* Fe2Ba2O5 (I-42m): r2SCAN+rVV10 computed band gap E_g 1.70 eV
* NiAlSi (F-43m): r2SCAN net spin moment 0.00 μB per atom